First-principles data

* amorphous 1:2:1 indium-gallium-zinc oxide, O atom (bonded to 3 In and 1 Ga; to 2 In and 1 Ga without the defect; 2.60 Å from the defect) at an O vacancy (charge 0; the missing O was bonded to 1 In and 2 Ga; nearest metals In at 1.6 Å, Ga at 1.7 Å, Ga at 2.9 Å, In at 3.1 Å and Zn at 3.4 Å): r²SCAN (remark: not checked against measurements; a learned potential made the glass; includes a lasting rearrangement of the glass; with the core hole its sign may differ) initial-state O 1s core-level binding energy shift relative to the O average in the defect-free film -0.14 eV, initial-state ΔBE(O 1s) vs. the same atom without the defect 0.12 eV
* amorphous Ga-Zn oxide (Ga:Zn = 2:1), O atom (bonded to 3 Ga and 1 Zn; to 2 Ga and 1 Zn without the defect; 2.83 Å from the defect) at interstitial H (charge -1; as H on metal; nearest metals Ga at 1.6 Å, Zn at 1.8 Å, Ga at 2.9 Å, Ga at 3.2 Å and Zn at 3.2 Å): r²SCAN (remark: not checked against measurements; a learned potential made the glass; usually not the lowest form at this charge; includes a lasting rearrangement of the glass; without the cell's charged background, about 0.2 eV higher per unit of positive charge; with the core hole its sign may differ) initial-state O 1s core-level binding energy shift relative to the O average in the defect-free film -0.69 eV, initial-state ΔBE(O 1s) vs. the same atom without the defect -0.17 eV
* amorphous In-Ga-Zn oxide (In:Ga:Zn = 3:1:1), O atom (bonded to 2 In and 1 Ga; 3.06 Å from the defect) at an O vacancy (charge +2; the missing O was bonded to 3 In; nearest metals In at 2.2 Å, In at 2.2 Å, In at 2.7 Å, In at 3.4 Å and In at 3.6 Å): r²SCAN (remark: not checked against measurements; a learned potential made the glass; includes a lasting rearrangement of the glass; without the cell's charged background, about 0.2 eV higher per unit of positive charge; with the core hole its sign may differ) initial-state O 1s core-level binding energy shift relative to the O average in the defect-free film 0.51 eV, initial-state ΔBE(O 1s) vs. the same atom without the defect 0.28 eV
* amorphous oxide of In and Ga in the atomic ratio 3:1, O atom (neighbours Ga at 1.91 Å (which has 5 O), Ga at 1.92 Å (5 O), In at 2.13 Å (5 O); H at 2.28 Å; 2.28 Å from the defect) at interstitial H (charge -1; as H on metal; nearest metals In at 1.7 Å, Ga at 2.3 Å, In at 3.0 Å, Ga at 3.2 Å and Ga at 3.2 Å): r²SCAN (remark: not checked against measurements; a learned potential made the glass; the structure isn't a minimum in HSE06; usually not the lowest form at this charge; includes a lasting rearrangement of the glass; without the cell's charged background, about 0.2 eV higher per unit of positive charge; with the core hole its sign may differ) initial-state O 1s core-level binding energy shift relative to the O average in the defect-free film 0.27 eV, initial-state ΔBE(O 1s) vs. the same atom without the defect 0.45 eV
* amorphous InGaZnO₄ quenched at 270 K/ps, O atom (bonded to 2 In and 2 Zn; 3.19 Å from the defect) at an O vacancy (charge 0; the missing O was bonded to 1 In, 1 Ga and 1 Zn; nearest metals Ga at 1.6 Å, In at 2.4 Å, Zn at 2.5 Å, Zn at 2.8 Å and In at 3.0 Å): r²SCAN (remark: not checked against measurements; a learned potential made the glass; it may ionize in a larger cell; with the core hole its sign may differ) initial-state O 1s core-level binding energy shift relative to the O average in the defect-free film -0.09 eV, initial-state ΔBE(O 1s) vs. the same atom without the defect 0.10 eV
* amorphous 3:1:2 indium-gallium-zinc oxide, O atom (bonded to 1 In, 1 Ga and 1 Zn; 3.78 Å from the defect) at an O vacancy (charge +2; the missing O was bonded to 1 In and 3 Zn; nearest metals Zn at 2.2 Å, In at 2.3 Å, Zn at 2.5 Å, Zn at 2.5 Å and Zn at 3.4 Å): r²SCAN (remark: not checked against measurements; a learned potential made the glass; without the cell's charged background, about 0.2 eV higher per unit of positive charge; with the core hole its sign may differ) initial-state O 1s core-level binding energy shift relative to the O average in the defect-free film -0.50 eV, initial-state ΔBE(O 1s) vs. the same atom without the defect -0.02 eV
* amorphous In-Ga-Zn oxide (In:Ga:Zn = 1:3:6), O atom (bonded to 1 In, 1 Ga and 2 Zn; 2.69 Å from the defect) at an O vacancy holding two H (charge +2; as one H on metal and a hydroxyl; the missing O was bonded to 1 In, 1 Ga and 2 Zn; nearest metals Ga at 1.9 Å, Zn at 2.0 Å, Zn at 2.2 Å, In at 3.1 Å and Ga at 3.5 Å): r²SCAN (remark: not checked against measurements; a learned potential made the glass; without the cell's charged background, about 0.2 eV higher per unit of positive charge; with the core hole its sign may differ) initial-state O 1s core-level binding energy shift relative to the O average in the defect-free film 0.47 eV, initial-state ΔBE(O 1s) vs. the same atom without the defect 0.47 eV
* amorphous oxide of Ga and Zn in the atomic ratio 1:5, O atom (neighbours Ga at 1.88 Å (which has 4 O), Zn at 2.01 Å (4 O), Zn at 2.06 Å (4 O), Zn at 2.17 Å (4 O)), pristine structure from quench run 1: r²SCAN (remark: not checked against measurements; a learned potential made the glass) initial-state O 1s core-level binding energy shift relative to the O average in the defect-free film 0.13 eV
* amorphous oxide of In and Zn in the atomic ratio 1:2, O atom (bonded to 1 In and 3 Zn; 2.62 Å from the defect) at an O vacancy holding one H (charge +1; as H on metal; the missing O was bonded to 1 In and 3 Zn; nearest metals Zn at 1.6 Å, Zn at 2.3 Å, In at 2.3 Å, Zn at 2.9 Å and Zn at 3.6 Å): r²SCAN (remark: not checked against measurements; a learned potential made the glass; includes a lasting rearrangement of the glass; without the cell's charged background, about 0.2 eV higher per unit of positive charge; with the core hole its sign may differ) initial-state O 1s core-level binding energy shift relative to the O average in the defect-free film -0.10 eV, initial-state ΔBE(O 1s) vs. the same atom without the defect -0.17 eV
* amorphous 5:1:3 indium-gallium-zinc oxide, O atom (bonded to 2 In and 1 Ga; 3.85 Å from the defect) at interstitial H (charge -1; as H on metal; nearest metals In at 1.8 Å, Ga at 2.0 Å, Ga at 2.6 Å, Zn at 2.8 Å and In at 3.4 Å): r²SCAN (remark: not checked against measurements; a learned potential made the glass; usually not the lowest form at this charge; without the cell's charged background, about 0.2 eV higher per unit of positive charge; with the core hole its sign may differ) initial-state O 1s core-level binding energy shift relative to the O average in the defect-free film -0.72 eV, initial-state ΔBE(O 1s) vs. the same atom without the defect -0.36 eV
* amorphous 4:1:1 indium-gallium-zinc oxide, O atom (bonded to 3 In and 1 Zn; 2.74 Å from the defect) at an O vacancy holding one H (charge +1; as H on metal; the missing O was bonded to 2 In, 1 Ga and 1 Zn; nearest metals In at 2.1 Å, Ga at 2.1 Å, In at 2.2 Å, Zn at 2.4 Å and Zn at 3.4 Å): r²SCAN (remark: not checked against measurements; a learned potential made the glass; without the cell's charged background, about 0.2 eV higher per unit of positive charge; with the core hole its sign may differ) initial-state O 1s core-level binding energy shift relative to the O average in the defect-free film -0.07 eV, initial-state ΔBE(O 1s) vs. the same atom without the defect 0.33 eV
* amorphous 5:1:6 indium-gallium-zinc oxide, O atom (bonded to 2 In and 2 Zn; 3.37 Å from the defect) at interstitial H (charge -1; as a hydroxyl; nearest metals Zn at 2.3 Å, Zn at 2.4 Å, In at 2.7 Å, In at 2.7 Å and In at 3.1 Å): r²SCAN (remark: not checked against measurements; a learned potential made the glass; metals trap two of the electrons, and in HSE06 such forms are almost never as stable as charge +1; includes a lasting rearrangement of the glass; without the cell's charged background, about 0.2 eV higher per unit of positive charge; with the core hole its sign may differ) initial-state O 1s core-level binding energy shift relative to the O average in the defect-free film -0.01 eV, initial-state ΔBE(O 1s) vs. the same atom without the defect -0.15 eV